First-principles data

[r²SCAN+rVV10] Ca2Ga3Ge in P3m1: ρ = 4.48 g/cm^3, E_hull (compound itself excluded from the hull) = 19 meV/atom, cohesive energy of the solid = 3.53 eV per atom, electronic DOS g(EF) = 0.24 per eV per atom